| Compound | Symmetry | Method | Remark | Harmonic average of the effective mass of holes over crystal directions [mₑ] |
|---|---|---|---|---|
| BaSr2Y4O9 | R3 | DFT-PBEsol | doubtful | 1.616 |